Calculated properties

With SG4, we obtain for Sn4O2F2IBr in Cmm2 an electron effective mass m* of 0.36 m_0. With DFT (PBEsol), we obtain for Ba2Nb2O7 in C2/m (remark: doubtful) an electron effective mass m* of 0.58 m_0. With AM05, we obtain for Ba2Mg2P2O in I4/mmm an electron effective mass m* of 0.17 m_0. Calculations on AgAuBr2Cl2 in P-1 with HSE06+D3(BJ) yield an electron effective mass m* of 0.85 m_0. Calculations on Zr3Pt3Ge2C in I-4m2 with DFT (PBEsol) yield an electron effective mass m* of 0.17 m_0. With DFT (PBEsol), we obtain for KCsS in P6_3/mmc an electron effective mass m* of 0.30 m_0. With DFT (PBEsol), we obtain for Ga2Al5N7 in R3m an electron effective mass m* of 0.40 m_0. Calculations on Zn4SSeTe2 in I-42m with DFT (PBEsol) yield an electron effective mass m* of 0.10 m_0. Calculations on PbMg2ZnSe4 in Pm with DFT (PBEsol) yield an electron effective mass m* of 0.29 m_0. Calculations on Ag2ZnPbS4 in I-4 with HSE06 hybrid DFT yield an electron effective mass m* of 0.13 m_0. With r²SCAN+SOC, we obtain for In2S2Se in Cc an electron effective mass m* of 0.21 m_0. With HISS, we obtain for SnGe7Si4 in P3m1 an electron effective mass m* of 0.11 m_0. With DFT (PBEsol), we obtain for NaSrRhF6 in P312 (remark: doubtful) an electron effective mass m* of 4.39 m_0. With vdW-DF3-opt1, we obtain for MgAg2SiS4 in I-42m an electron effective mass m* of 0.22 m_0. Calculations on Cd3ZnS3Te in R3m with TASK yield an electron effective mass m* of 0.20 m_0. With DFT (PBEsol), we obtain for Sc2BiSbO8 in Immm an electron effective mass m* of 0.28 m_0.